We ran DFT (r2SCAN) on intermetallic Th2Ag (I4/mcm, tetragonal) and found that its density is 11.30 g/cm³, its energy above competing phases is 16 meV/atom, its cohesive energy is 4.98 eV/atom and its states at Fermi level is 1.24 per eV per atom.

We ran r2SCAN+rVV10 on NaScS2 (sodium scandium sulfide) (R3m, rhombohedral) and found that its density is 2.72 g/cm³, its energy above competing phases is 37 meV/atom and its cohesive energy is 4.87 eV/atom.

When BaGa2SnSe6 (P1) (no spin) is calculated with DFT (r2SCAN), the density is 5.03 g/cm³ and the cohesive energy is 3.61 eV/atom. In experiments on BaGa2SnSe6 (trigonal, R3), the density is 5.253 g/cm³ (153 K, calculated from X-ray cell).

When CrTlGeS4 (P2/m, monoclinic) is calculated with DFT (r2SCAN), the density is 4.69 g/cm³, the energy above competing phases is 50 meV/atom and the cohesive energy is 3.68 eV/atom.

We ran DFT (r2SCAN) on SrAs2O6 (P-31m, trigonal) and found that its density is 4.92 g/cm³ and its energy above competing phases is -100 meV/atom.

We ran DFT (r2SCAN) on Cd2PbP2 (P-3m1) and found that its density is 6.94 g/cm³, its energy above competing phases is 21 meV/atom and its cohesive energy is 2.46 eV/atom.

When Li15Ca5YF28 (lithium calcium yttrium fluoride) (P4mm, tetragonal) is calculated with DFT (r2SCAN), the density is 3.10 g/cm³, the energy above competing phases is 25 meV/atom and the cohesive energy is 4.87 eV/atom.

When LaPdGe (lanthanum palladium germanide) (Imm2, orthorhombic) is calculated with DFT (r2SCAN), the density is 7.95 g/cm³, the energy above competing phases is 16 meV/atom, the cohesive energy is 4.97 eV/atom and the states at Fermi level is 0.35 per eV per atom.

When Na2SnF6 (sodium tin fluoride) (I4/m, tetragonal) is calculated with r2SCAN+rVV10, the density is 2.96 g/cm³, the energy above competing phases is 53 meV/atom and the cohesive energy is 4.14 eV/atom. When Na2SnF6 (tetragonal) is measured, the density is 3.64 g/cm³.

We ran DFT (r2SCAN) on LiNiGe (lithium nickel germanide) (P4/nmm, tetragonal) and found that its density is 5.06 g/cm³, its energy above competing phases is 32 meV/atom, its cohesive energy is 3.71 eV/atom and its states at Fermi level is 0.39 per eV per atom.

We ran r2SCAN+rVV10 on intermetallic Zr5Os (Pmmn, orthorhombic) and found that its density is 8.52 g/cm³, its energy above competing phases is 39 meV/atom, its cohesive energy is 6.58 eV/atom and its states at Fermi level is 1.03 per eV per atom.

When AlZn2AsSe2 (P3m1, trigonal) is calculated with r2SCAN+rVV10, the density is 4.80 g/cm³ and the cohesive energy is 3.35 eV/atom.